Task: estimate the r2SCAN meta-GGA result for scheelite-type SrMoO4 [I41/a].
Answer: energy above hull 0.0 meV/atom, cohesive energy 5.90 eV/atom and density 4.69 g/cm³
When it is measured, the density is 4.701 g/cm³ (tetragonal, 298 K).

Task: estimate the r2SCAN+rVV10 result for a substitutionally disordered alloy of Sn$_{0.636}$Si$_{0.364}$Se$_{2}$ [P$\bar{3}$m1, trigonal].
Answer: mean nearest neighbour distances (Sn–Se) 2.69 Å and mean nearest neighbour distances (Si–Se) 2.51 Å

Q: What does HSE06 hybrid DFT give for a carbon dopant on an oxygen site in MgSeO$_{4}$ [Pnma, orthorhombic] (site 8d at 0.12 0.05 0.33) (remark: further charges may be stable)?
A: The transition level above valence band (+4/+2) is 0.46 eV, the transition level below conduction band (+4/+2) is 5.17 eV, the transition level above valence band (+2/+1) is 2.53 eV, the transition level below conduction band (+2/+1) is 3.10 eV, the transition level above valence band (+1/-2) is 4.64 eV and the transition level below conduction band (+1/-2) is 0.99 eV.

Task: estimate the r2SCAN meta-GGA result for the (110) facet of MnCo$_{5}$Al$_{4}$ [P4/mmm, tetragonal] (top layer MnCo$_{5}$Al$_{4}$, then MnCo$_{5}$Al$_{4}$).
Answer: surface energy 2.30 J/m2

Q: What does r2SCAN with HSE06 band edges give for a chlorine dopant on a sulfur site in Al$_{2}$S$_{3}$ [I4$_{1}$/amd, tetragonal] (site 16h at 0 0.01 0.08, in the growth that favours it most)?
A: The formation energy with Fermi level at valence band top (charge +1) is -1.65 eV, the formation energy with Fermi level at valence band top (charge 0) is 0.89 eV and the formation energy with Fermi level at valence band top (charge -1) is 3.87 eV.

Task: estimate the r2SCAN+rVV10 result for S and Se on each other's sites in In4Se3S [P63mc] (charge: 0).
Answer: energy to exchange two nearby atoms -0.05 eV

Q: What does r2SCAN with HSE06 band edges give for a nitrogen dopant on an oxygen site in beta-Ca$_{2}$SiO$_{4}$ (site 4e at 0.33 0.75 0.31, in the growth that favours it most)?
A: The formation energy with Fermi level at valence band top (charge +3) is 0.64 eV, the formation energy with Fermi level at valence band top (charge +2) is -0.01 eV, the formation energy with Fermi level at valence band top (charge +1) is 0.92 eV, the formation energy with Fermi level at valence band top (charge 0) is 2.08 eV and the formation energy with Fermi level at valence band top (charge -1) is 4.59 eV.

Q: What does r2SCAN+rVV10 give for CdIn$_{4}$P$_{4}$Se [R3m, rhombohedral]?
A: The formation energy is -0.42 eV/atom.

Task: estimate the r2SCAN+rVV10 with HSE06 band edges result for a phosphorus dopant on a silicon site in SiSe$_{2}$ [I$\bar{4}$2d, tetragonal] (remark: further charges may be stable).
Answer: unpaired electrons (charge +1) 0.00, unpaired electrons (charge 0) 1, unpaired electrons (charge -1) 0.00 and unpaired electrons (charge -3) 0.00

Task: estimate the HSE06 hybrid DFT result for a zinc dopant on an aluminum site neighboring a chlorine dopant on an oxygen site in alpha-Al$_{2}$O$_{3}$ [R$\bar{3}$c, rhombohedral].
Answer: binding energy (positive if they attract) (Fermi level at the valence band's top) 0.76 eV, binding energy (positive if they attract) (Fermi level at mid-gap) 1.01 eV and binding energy (positive if they attract) (between neutral defects) 8.10 eV

Task: estimate the r2SCAN meta-GGA result for the (100) facet of TiCu$_{2}$ [Cmcm, orthorhombic] (top layer Cu, then Ti).
Answer: surface energy 2.31 J/m2

Task: estimate the r2SCAN+rVV10 with HSE06 band edges result for a selenium-on-gallium antisite in CaGa$_{2}$Se$_{4}$ [I422, tetragonal] (remark: further charges may be stable).
Answer: unpaired electrons (charge +3) 0.00, unpaired electrons (charge +2) 1, unpaired electrons (charge +1) 0.00, unpaired electrons (charge 0) 1, unpaired electrons (charge -1) 0.00 and unpaired electrons (charge -3) 0.00